Computed values

compound, functional, remark, result
gas-phase oxidative addition TaHCp2 + H2 → TaH3Cp2, PW6B95-D3(BJ) on a saddle from the learned potential OrbMol-v2, not checked against measurements; DFT didn't confirm this saddle; strong spin-orbit coupling is left out, transition-state electronic energy relative to the separated reactants (triplet path) 253.8 kJ/mol
the gas-phase abstraction PtF6 + SiH3 → PtF5 + SiH3F, PW6B95-D3(BJ) on a saddle from the learned potential OrbMol-v2, not checked against measurements; DFT didn't confirm this saddle; strong spin-orbit coupling is left out, "doublet transition-state energy without ZPE, relative to the free reactants -464.7 kJ mol⁻¹"
gas-phase CH₃OH activation by CuCl through oxidative addition to yield CuH(CH₃O)Cl, ωB97M-V on a saddle from the learned potential OrbMol-v2, not checked against measurements; DFT didn't confirm this saddle, relative electronic energy ΔE of the singlet TS (separated reactants as zero) 132.8 kJ mol⁻¹
gas-phase reaction between MoOF₄ and atomic H yielding MoOF₃ and HF by abstraction, r2SCAN-D4 on a saddle from the learned potential OrbMol-v2, not checked against measurements; DFT didn't confirm this saddle, "doublet transition-state energy without ZPE, relative to the free reactants 48.4 kJ mol⁻¹"
the gas-phase protolysis Ru(C2H5)Cp(CO)2 + HCOOH → Ru(HCOO)Cp(CO)2 + C2H6, r2SCAN-D4 on a saddle from the learned potential OrbMol-v2, not checked against measurements; DFT didn't confirm this saddle, saddle-point electronic energy relative to the reactant asymptote on the singlet PES (step 2 of 2) 107.2 kJ mol⁻¹
gas-phase silylation reaction TaCl₅ + Si₂H₆ → Ta(SiH₃)Cl₄ + SiH₃Cl, ωB97M-V on a saddle from the learned potential OrbMol-v2, not checked against measurements; DFT didn't confirm this saddle, relative electronic energy ΔE of the singlet TS (separated reactants as zero) 126.3 kJ mol⁻¹
gas-phase H₂ activation by NiCl₂ through oxidative addition to yield NiH₂Cl₂, r2SCAN-D4 on a saddle from the learned potential OrbMol-v2, not checked against measurements; DFT didn't confirm this saddle, "transition-state electronic energy relative to the separated reactants (quintet path, step 1 of 2) 459.6 kJ/mol; transition-state electronic energy relative to the separated reactants (quintet path, step 2 of 2) 337.3 kJ/mol"
the gas-phase silylation MoOCl4 + Si2H6 → MoO(SiH3)Cl3 + SiH3Cl, r2SCAN-D4 on a saddle from the learned potential OrbMol-v2, not checked against measurements; DFT didn't confirm this saddle, relative electronic energy ΔE of the singlet TS (separated reactants as zero) 145.3 kJ mol⁻¹
"NbCl₅ + Al(N(CH₃)₂)3 → Nb(N(CH₃)₂)Cl₄ + Al(N(CH₃)₂)2Cl (ligand exchange, gas phase)", PW6B95-D3(BJ) on a saddle from the learned potential OrbMol-v2, not checked against measurements; DFT didn't confirm this saddle, saddle-point electronic energy relative to the reactant asymptote on the singlet PES (step 2 of 2) -98.9 kJ mol⁻¹
gas-phase ligand-exchange reaction RhH(CO)₄ + Al(CH₃)₃ → Rh(CH₃)(CO)₄ + AlH(CH₃)₂, ωB97M-V on a saddle from the learned potential OrbMol-v2, not checked against measurements; DFT didn't confirm this saddle, relative electronic energy ΔE of the singlet TS (separated reactants as zero) 165.9 kJ mol⁻¹